Crystal; Space group; System; Theory; Result
cubic wolfram; Pm-3n; Cl–vacancy complex, lowest in energy of the symmetry-distinct W sites, Cl–W coordination number 8; r2SCAN; "closest Cl-W contact 2.46 Å; off-center displacement of Cl from the vacancy at the nearest ideal W site 0.72 Å"
hexagonal tungsten monocarbide; P-6m2; interstitial Cl atom, ground-state site, kick-out geometry with Cl on the C site, Cl neighbors: 6 W and 9 C, matrix C shifted off-lattice; r2SCAN; "closest Cl-W contact 2.33 Å; closest Cl-C contact 2.84 Å; off-center displacement of Cl from the vacancy at the nearest ideal C site 0.05 Å"